Simulation summary

When CuGaSeS (space group Cc) is calculated with r²SCAN, the shear modulus (Hill average) is 35.62 GPa, the Young's modulus (Hill average) is 92.63 GPa, the highest zone-centre vibration of the computed cell is 340.1 cm⁻¹, the energy of mixing from CuGaSe2 and CuGaS2 in the I-42d structure is 5.047 meV/atom, the Poisson's ratio (Hill average) is 0.300 and the longitudinal speed of sound in a polycrystal is 4.979 km/s.

When MgCdPbZnSe4 (space group I-4) (ε_[110] = -1%, uniaxial) is calculated with PET-OMAD-S (machine-learned potential), the volume is 28.3 Å³ per atom.

We ran vdW-DF3-opt1 on In2AlSb3 (space group Cm) and found that its density of states within about 0.2 eV of the Fermi level is 0.416 states/eV per atom.

When scandium disilicide (space group Cmcm) is calculated with MS0, the formation energy is -0.33 eV per atom.

We ran PET-OMat-S (machine-learned potential) on Au3Sn2Pb (space group R32) (remark: without LO-TO splitting) and found that its highest zone-center phonon frequency is 147 cm⁻¹.

We ran WC on LiYPdSi (space group F-43m) and found that its computed band gap is 0.56 eV.

When NiPt2Au9 (space group C2/m) (ε_biax = +3% in the (001) plane, all other strains zero) is calculated with r²SCAN (remark: without LO-TO splitting), the highest zone-center phonon frequency is 160 cm⁻¹.

When ZnLuGaSe2STe (space group P1) is calculated with GGA-PBEsol, the transverse speed of sound in a polycrystal is 1.436 km/s and the elastic Debye temperature is 161.6 K.

We ran PET-OMAD-S (machine-learned potential) on SrZnCuGe2 (space group I-4m2) and found that its volume is 18.7 Å³ per atom.

When K2MgC2O6 (space group R-3m) is calculated with DD-RSH-CAM, the computed smallest direct gap is 9.389 eV.

We ran r²SCAN on zinc tantalate (space group Imm2) and found that its lattice constant a is 5.625 Å, its lattice constant b is 7.483 Å, its lattice constant c is 5.152 Å, its density is 8.014 g/cm³ and its mean distance to the nearest neighbour is 1.937 Å.

We ran WC on Ga3Al3Sb5As (space group P3m1) (remark: doubtful: the gap is so narrow that the bands may be crossed or inverted) and found that its computed smallest direct gap is 0.124 eV.

We ran r²SCAN on Ni2AgCuIn2 (space group P3m1) (-1% (11-20) biaxial strain) and found that its volume is 14.9 Å³ per atom.

When HgSnSe (space group P3m1) is calculated with GGA-PBEsol, the bulk modulus is 29 GPa.

We ran r²SCAN on Mg2CdHgTe4 (space group P3m1) (+2% biaxial strain in the (0001) plane, other dimensions held) and found that its energy relative to the unstrained cell is 7.459 meV/atom and its mean in-plane stress, positive in tension is 1.654 GPa.

When Ga4P3Bi (space group R3m) is calculated with PET-OMAD-S (machine-learned potential), the formation energy is -0.21 eV per atom.